DFT results

DFT-r2SCAN run on EuH2 (europium dihydride) (Pnma, No. 62) finished: magnetization M = 2.33 μ_B/atom